Computed values

crystal; space group; case; method; remark; result
Pt; Fm-3m; (001) surface, 6.0 Å film; PBE; -; "mean distance to the closest neighbouring atom 2.759 Å; distance between the top and bottom atomic planes of the slab 3.834 Å; shortest interatomic contact 2.759 Å"
hexagonal NiPt; P-6m2, #187; (11-20) face, t_film = 8.0 Å; PBEsol; -; "mean distance to the closest neighbouring atom 2.477 Å; distance between the top and bottom atomic planes of the slab 6.624 Å; shortest interatomic contact 2.406 Å"
GaB3N3As; Cm; sheet, 2 layers; PBE+D3(BJ); -; "mean distance to the closest neighbouring atom 1.567 Å; thickness excluding van der Waals radii 10.45 Å; mean layer spacing 6.768 Å"
tetragonal MoNi; P4/nmm, #129; (110) face, t_film = 11.1 Å; PBE; -; "mean distance to the closest neighbouring atom 2.507 Å; distance between the top and bottom atomic planes of the slab 8.746 Å; shortest interatomic contact 2.484 Å"
trigonal NaSbTe2; P3m1, #156; (11-20) face, t_film = 10.4 Å; PBEsol; doubtful: the cells may differ in a second way, such as a distortion that only some of them made, so their differences needn't come from the stated change; "mean distance to the closest neighbouring atom 2.838 Å; shortest interatomic contact 2.713 Å"
orthorhombic Mn2Fe3; Fmmm, #69; (010) face, t_film = 5.9 Å; PBEsol; doubtful; "mean distance to the closest neighbouring atom 2.369 Å; distance between the top and bottom atomic planes of the slab 3.920 Å; shortest interatomic contact 2.328 Å"
anti-NiAs-type NbN; -; (11-20) face, t_film = 8.9 Å; PBEsol; -; "mean distance to the closest neighbouring atom 2.106 Å; distance between the top and bottom atomic planes of the slab 7.346 Å; shortest interatomic contact 2.014 Å"
orthorhombic BaFe2S3; Cmcm, #63; (110) face, t_film = 20.3 Å; PBE; doubtful; "mean distance to the closest neighbouring atom 2.343 Å; distance between the top and bottom atomic planes of the slab 19.08 Å; shortest interatomic contact 2.154 Å"
wurtzite InSb; P63mc; (11-20) surface, 4.7 Å film; PBE; -; "mean distance to the closest neighbouring atom 2.820 Å; distance between the top and bottom atomic planes of the slab 2.948 Å; shortest interatomic contact 2.820 Å"
NiAs-type VP; P63/mmc; (10-10) surface, 8.0 Å film; PBEsol; -; "mean distance to the closest neighbouring atom 2.321 Å; distance between the top and bottom atomic planes of the slab 7.160 Å; shortest interatomic contact 2.279 Å"
CaCd3; -; (111) film, about 13 Å thick, with Y for the outermost Ca; PBEsol; -; "mean distance to the closest neighbouring atom 3.125 Å; thickness excluding van der Waals radii 10.41 Å; substituent–host nearest-neighbor distance in the film 3.185 Å"
delafossite CuInO2; R-3m; (10-10) surface, 5.7 Å film; PBEsol; -; "mean distance to the closest neighbouring atom 1.861 Å; distance between the top and bottom atomic planes of the slab 5.168 Å; shortest interatomic contact 1.722 Å"